- BaOHI (space group P63mc, #186): HSE06+D3 calculated band gap 5.10 eV
- CoFeSi2 (space group P21, #4): r2SCAN meta-GGA bulk modulus 233 GPa
- Ag3K2CsAs2 (space group R-3m, #166): r2SCAN+rVV10 shear modulus 15 GPa, Young's modulus 39 GPa
- Hf2N (space group P42/mnm): r2SCAN meta-GGA density 13.37 g/cm³, cohesive energy 7.19 eV/atom, states at Fermi level 0.403 per eV per atom
- Bi2Pr3Te (space group C2/c, #15): r2SCAN+rVV10 shear modulus 34 GPa, Young's modulus 85 GPa
- Ta2Ti3B6 (space group Cmmm, #65): phonons alone in PBEsol, at 300 K, with spin-orbit coupling phonon-limited resistivity at 300 K, with spin-orbit coupling 12.33 μΩ cm, mean free path of electrons at 300 K, with spin-orbit coupling 13.1 nm
- Th2C2Te (space group C2/c, #15): r2SCAN meta-GGA density 9.33 g/cm³, energy above competing phases -110 meV/atom, cohesive energy 6.79 eV/atom, states at Fermi level 0.24 per eV per atom
- M-TaGdO4: Meep, on r2SCAN with the gap of HSE06 wire grid's extinction ratio at 365 nm 0.0 dB, wire grid's transmittance at 365 nm 96 %
- C4N6 (space group Cmce, #64): HSE06 with spin-orbit coupling where it matters electron effective mass 3.54 electron masses
- InLa2Sb4 (space group P-4m2, #115), wavelength: 555, thickness: 200: DFT (PBEsol) yellowness b* 0.0, chroma C* 3, share of sunlight that a flat surface absorbs 47 %, transmittance of daylight through a film 200 nm thick 0.00 %, width of the hyperbolic range of photon energy 0.00 eV, contrast of the reflectance between polarisations at 555 nm 3 points
- Ta2Nb2C3 (space group R-3m): r2SCAN meta-GGA formation energy -0.68 eV per atom
- α-Bi2O2(SeO3) (space group Aem2): r2SCAN+D4 magnetic moment 0.00 μB per atom
- La2Fe2Te5 (space group Cmc21): HSE06 hybrid DFT calculated least direct gap 0.59 eV
- BiSc2Se (space group P-6m2, #187): r2SCAN+rVV10 ratio of the second-greatest to the greatest of the three principal plasma energies 1, share of sunlight that a flat surface absorbs 61 %, transmittance of daylight through a film 10 nm thick 44 %, plasmonic quality −ε1/ε2 at 633 nm 0.00, reflectance at 633 nm 36 %, contrast of the reflectance between polarisations at 633 nm 1 points
- Ni6MgSc12 (space group Im-3, #204): r2SCAN meta-GGA (remark: the magnetic order is undecided) magnetic moment 0.13 μB per atom
- Mg2GeO4 (space group Pnma): r2SCAN+rVV10 density 4.08 g/cm³, energy above competing phases 26 meV/atom, cohesive energy 5.33 eV/atom; vs measured: density 4.02 g/cm³ (orthorhombic)
- wurtzite-stannite MgCu2SiS4(010) surface: r2SCAN+U surface energy 0.27 J/m²
- Ge4SiTe6 (space group Cc): r2SCAN+rVV10 formation energy 0.07 eV per atom
- Ni2MgNd2 (space group P4/mbm, #127): r2SCAN meta-GGA root-mean-square Fermi velocity 3.59 10⁵ m/s
- PrCdPO (space group R-3m): r2SCAN+rVV10 (remark: 4f moments left out) magnetic moment 0.00 μB per atom
- Sc3SiSe2 (space group Immm, #71): r2SCAN meta-GGA volume 20.5 Å³ per atom
- Ca2MnO6H6 (space group P21/c, #14): r2SCAN+U lowest optical vibration at Γ 72 cm⁻¹
- Al3AgSr2 (space group Cm, #8): r2SCAN meta-GGA magnetic moment 0.00 μB per atom
- BiHgLi2(210) surface (space group F-43m, #216): r2SCAN+rVV10 (remark: perhaps lowered by a distortion) surface energy 0.10 J/m²